Calculated properties

Calculations on VAu3 intermetallic [Pm-3m, #221] with r2SCAN meta-GGA yield a mass density of 15.58 g cm⁻³, a nearest-neighbor distance averaged over all atoms of 2.892 angstrom, a length of lattice vector a of 4.090 angstrom and a ⟨d_NN⟩ (Au site, 12-fold coordination) of 2.892 angstrom.